At the r2SCAN level, tetragonal BaPd8As4 (barium palladium arsenide) (I4/m) shows a L* value of 78, a CIELAB a* of -1, a CIELAB b* of 14 and a CIELAB chroma of 14.